Crystal & Symmetry & measured & Theory & Remark & Calculated band gap [eV] \\
\hline
cubic InCa₃N & Pm-3m, #221 & - & r²SCAN & - & 0.00 \\
rhombohedral Sb₂SiTe₄ & R-3m, #166 & - & r2SCAN+D4 & without spin-orbit coupling & 0.25 \\
triclinic AlRaSi₅O₂N₇ & P1, #1 & - & HSE & - & 5.13 \\
orthorhombic SnGa₂MgN₄ & Pmn2₁, #31 & - & G0W0 with spin-orbit coupling & - & 2.83 \\
Mg3SeS2 & Cc & - & HSE & - & 4.08 \\
tetragonal SnSrO₃ & I4/mcm, #140 & SnSrO3 (orthorhombic perovskite, Pnma): band gap = 4.27 eV (indirect) & TASK & - & 3.30 \\
triclinic ZnCu₂SiSe₃S & P1, #1 & - & r²SCAN & - & 1.33 \\
orthorhombic RhMn₃ & Cmcm, #63 & - & r²SCAN & - & 0.00 \\
Ba3HfTa4O15 & Pc & - & r2SCANh & - & 3.74 \\
rhombohedral AlTl₃F₆ & R-3, #148 & - & HSE & - & 4.85 \\
monoclinic PaLi₃Se₄ & P2/c, #13 & - & HSE & - & 2.26 \\
AgZn2GaSe4 & I-42m & - & HSE & - & 1.84 \\
tetragonal Zn₂SeS & P-4m2, #115 & - & HSE & - & 2.76 \\
tetragonal SnHgTl₂Te₄ & I-42m, #121 & - & GW (G₀W₀@r2SCAN) & - & 0.62 \\
Mg2Sn2As3P & C2 & - & HSE & - & 1.49 \\
orthorhombic Mo₂La₂O₇ & Pnnm, #58 & - & r2SCAN+U & - & 1.20 \\